Calculated properties

formula, space group, case, method, remark, result, observed
Mg4IrCu, "I422, tetragonal", -, r2SCAN, -, spectral width of the hyperbolic regime 0.00 eV, -
RbPtIrO6, "P312, trigonal", -, r2SCAN shifted to the HSE06 gap, -, direct optical absorption coefficient α at λ = 589 nm 64 per μm, -
Hf4CoGa, "I422, tetragonal", -, r2SCAN, -, TC 126 K; mean-field transition temperature TMF 196 K; asymptotic Curie temperature 196 K; magnon energy bandwidth 333 meV; spin-wave stiffness constant D 619 meV Å²; exchange stiffness 1.2 pJ/m, -
Ca5Ga2Sb6, "Pbam, orthorhombic", conduction electrons, r2SCAN with spin–orbit coupling, "The undoped crystal's own electrons and holes change the coefficient by 10 μV/K or more up to 10¹⁹ per cm³ at 300 K, up to 10²⁰ at 600 K and up to 10²⁰ at 900 K, and the second set's often at heavier doping and lower temperature too. Those values hang on the gap, and on giving electrons and holes the same relaxation time. r2SCAN usually makes a gap too narrow. HSE06 gives these bands a gap of 0.30 eV", Seebeck coefficient α for a doping density of 1e+21/cm³ at 900 K -38 μV K⁻¹, -
YCoNiSi2, "I-4m2, tetragonal", -, r2SCAN with spin–orbit coupling, -, orbital contribution to the Y magnetic moment with spins oriented along the c axis 0.004 Bohr magnetons; orbital moment of Y for a-axis magnetisation 0.005 Bohr magnetons; orbital moment of Co for a-axis magnetisation 0.039 Bohr magnetons, -
Sr2Ni, C2/m, -, r2SCAN+rVV10, -, Bader volume averaged over Sr sites 37.7 Å^3; Bader volume averaged over Ni sites 34.4 Å^3, -
lanthanum oxyhydride, "P4/nmm, tetragonal", conduction electrons, HSE06 with spin–orbit coupling, -, maximum PF/τ at 600 K with a Seebeck coefficient of at least 100 μV/K in magnitude 10 ×10¹⁰ W/(m K² s), -
cubic GaSb(100)/pyrite-type PtAs2(100), -, -, r2SCAN+rVV10 with HSE06 band edges, -, valence band lineup (GaSb measured from PtAs2) 0.09 eV; conduction band lineup (GaSb measured from PtAs2) 0.06 eV, -
Cu2ZnGeTe2S2, "C2, monoclinic", -, GW (G₀W₀@r2SCAN), -, computed Eg (direct) 0.95 eV; computed Eg^SOC 0.91 eV; computed SOC-corrected minimum direct gap 0.91 eV, -
silicon, -, tin on a lattice site adjacent to indium on a lattice site, HSE06, -, E(0/1-) - E_VBM 0.36 eV; E_CBM - E(0/1-) 0.78 eV, -
Ca2IrN2, I4/mmm, -, r2SCAN, -, Ir quadrupolar coupling constant CQ (absolute value) 1363 MHz; highest NQR transition frequency for Ir 682 MHz, -
FeCo7, "P4/mmm, tetragonal", -, r2SCAN with spin–orbit coupling, -, orbital contribution to the Fe magnetic moment with spins oriented along the c axis 0.054 Bohr magnetons; orbital moment of Fe for a-axis magnetisation 0.058 Bohr magnetons, -
rhombohedral germanium telluride, -, -, rev-vdW-DF2, -, K0 36 GPa, bulk modulus 49.9 GPa
VZn2, "Cmcm, orthorhombic", -, r2SCAN with spin–orbit coupling, -, m_orb(V) for M ∥ [0.19 1 0] -0.021 Bohr magnetons, -
Ca11Re4O24, "I4_1, tetragonal", -, r2SCAN, -, elastic stiffness constant C13 65.3 GPa, -
SrCrSeO6, C2, -, r2SCAN with spin–orbit coupling, -, m_orb(Cr) for M ∥ [0.36 0.11 1] -0.029 Bohr magnetons; m_orb(Cr) for M ∥ [−0.09 1 −0.26] -0.027 Bohr magnetons, -
Fe4IrGa, "P4/mmm, tetragonal", 193Ir Mössbauer spectroscopy, r2SCAN, -, iridium quadrupole splitting Δ -0.99 mm/s; Vzz at the Ir nucleus -6.44 ×10²¹ V/m²; asymmetry parameter of the electric field gradient at Ir 0.00, -
alpha-zirconium, -, -, r2SCAN, -, ⟨q_Bader⟩(Zr) 0.01 e, -
SrMgPt2Ga2, "P-3m1, trigonal", -, r2SCAN, -, Vzz at the Pt nucleus 14.7 ×10²¹ V/m²; asymmetry parameter of the electric field gradient at Pt 0.00, -
NaTa3O8, Ibam, "Na on Ta's site, site 8j at 0.24 0.26 0", r2SCAN with HSE06 band edges, -, number of unpaired electrons (q = +4) 2, -
a-Al2O3-SiO2-La2O3 (molar ratio 57.3:29.1:13.7), -, -, r2SCAN+U with HSE06's shift, a learned potential made the glass, computed Tauc gap 6.159 eV; n (λ = 633 nm) 1.717, -
La3Ir0.5Nb0.5O7, Cmcm, random alloy, r2SCAN, -, mixing energy -0.2 meV atom⁻¹; alloy interaction parameter -0.008 eV per shared site; net spin magnetic moment per atom 0.00 Bohr magnetons per atom, -
SrSnIrO6, P-31c, -, r2SCAN, -, magnitude of the Ir spin magnetic moment with spin-orbit coupling 1.05 Bohr magnetons; magnitude of the O spin magnetic moment with spin-orbit coupling 0.16 Bohr magnetons, -
rhombohedral lanthanum aluminate, -, hafnium-for-aluminum substitution adjacent to a fluorine-for-oxygen substitution, HSE06, -, μ_spin(q = +2) 0 Bohr magnetons; μ_spin(q = +1) 1 Bohr magnetons, -